Calculated properties

monoclinic AgCuF₄ (001) (P2₁/c), 8.0 Å thick by PET-MAD-S 1.6 (machine-learned potential) -> surface energy 0.23 J/m²